First-principles data

triclinic PtPdS4O10 (P-1, #2) by LDA (remark: doubtful: it includes the strain energy of another functional's geometry) => E_f -1.16 eV per atom
orthorhombic ordered PbS0.25Se0.75 (Imma, #74) by PBEsol => E_f -0.53 eV per atom
tetragonal Cu2AgMoTi (I4mm, #107) by PBEsol => E_f 0.15 eV per atom
orthorhombic SnAl13Co2 (Amm2, #38) by PET-OMat-S (machine-learned potential) => E_f 0.03 eV per atom
rhombohedral BiAuAsCl (R3m, #160) by MACE-MPA-0 (machine-learned potential) (remark: doubtful: it relaxed to a cell whose proportions differ from the given one's by over 8%) => E_f -0.20 eV per atom
orthorhombic Nb2CrCN2 (Imm2, #44) by r²SCAN (remark: doubtful: it includes the strain energy of another functional's geometry) => E_f -0.83 eV per atom
hexagonal ordered Ga0.5Al0.5N (P-6m2, #187) by LDA => E_f -1.10 eV per atom
tetragonal ordered Sc0.8In0.2N (I4/mmm, #139) by PBE => E_f -1.42 eV per atom